Simulation summary

Q: What does vdW-DF-cx give for the (110) surface plane of orthorhombic Ag3GeS4 (Pmn2_1) (slab thickness = 10.2 Å)?
A: The EA is 5.68 eV.

Task: estimate the r²SCAN+rVV10 result for the (100) surface of MgCdSSe (Pmn21) (6.2 Å film) (remark: doubtful: it includes the strain energy of another functional's geometry).
Answer: surface energy σ 0.58 J m⁻²

Q: What does MS-B86bl give for a neutral As_In center (site 2 of 3) in trigonal In6N5As (P31m) (36-atom supercell, elemental reference states) (remark: doubtful: it includes the strain energy of another functional's geometry)?
A: The energy of formation is 1.65 eV.

Q: What does r²SCAN+D3(BJ) give for Sb substituting for Ta (site 2 of 2) in Ta2W3S8Se2 (P1) (1 in 4)?
A: The energy of substitution is 5.30 eV.